First-principles data

Formula	System	Theory	Remark	Bond dissociation energy at 0 K [eV]
cleavage of the NbF<sub>2</sub>Cl<sub>2</sub>–F bond in gas-phase NbF<sub>3</sub>Cl<sub>2</sub>	-	B2GP-PLYP-D3(BJ)//ωB97X-D3(BJ)	not checked against measurements	4.90
gas-phase dissociation V(O)Me2 → V(O)Me + CH3	-	ωB97M-V//ωB97X-D3(BJ)	not checked against measurements	2.45
gas-phase dissociation SiH(NMe2)3 → Si(NMe2)3 + H	-	B2GP-PLYP-D3(BJ)//ωB97X-D3(BJ)	not checked against measurements	3.92
the gas-phase dissociation CF3CH=CHF → CHFCHCF2 + F	parent molecule: (E)-1,3,3,3-tetrafluoropropene	B2GP-PLYP-D3(BJ)//ωB97X-D3(BJ)	not checked against measurements	4.92
gas-phase dissociation SbEt → Sb + C2H5	-	B2GP-PLYP-D3(BJ)//ωB97X-D3(BJ)	not checked against measurements	1.88
reaction Ca(O<sub>2</sub>CH)<sub>2</sub>(g) → Ca(O<sub>2</sub>CH)(g) + O<sub>2</sub>CH(g)	-	CCSD(T)//ωB97X-D3(BJ)	not checked against measurements	5.97
the gas-phase dissociation ReF5 → ReF4 + F	-	PBE0-D3(BJ)//ωB97X-D3(BJ)	not checked against measurements	3.98
gas-phase dissociation HfCp(NMe2)3 → HfCp(NMe2)2 + NMe2	-	PBE0-D3(BJ)//ωB97X-D3(BJ)	not checked against measurements	3.73